Calculated properties

* NiV2Se4 in #12: r²SCAN formation energy per atom -0.8 eV per atom